Calculated properties

1. amorphous gallium-zinc oxide (1:5 Ga:Zn), 11 non-hydroxyl O atoms (those within 4 Å of the defect) at interstitial H (charge +1; as a hydroxyl; nearest metals Zn at 2.4 Å, Zn at 2.6 Å, Zn at 2.6 Å, Zn at 2.6 Å and Zn at 2.7 Å): r²SCAN (remark: not checked against measurements; a learned potential made the glass; without the cell's charged background, about 0.2 eV higher per unit of positive charge) average defect-induced change in the initial-state O 1s binding energy of the same atoms 0.14 eV